Simulation summary

Compound  Case  Method  Remark  Relative Gibbs energy of the intermediate adduct (25 °C, separated reactants taken as zero) [kJ/mol]
the aqueous cleavage of the Si-C bond of SiF3-CH3 (a cluster model of a low-k organosilicate) by H3PO4  3 further explicit waters, etchant at 1 mol/L, associative path  ωB97M-V/SMD//B3LYP-D4  this method missed its lab check  34.8